Simulation summary

crystal	functional	remark	formation energy (against Ir(s), CH4(g) and H2(g)) [eV]
Ir(CH$_2$CHCH) adsorbed on the Ir(100) surface	RPBE//rev-vdW-DF2	the same calculation in rev-vdW-DF2 missed its lab check	3.40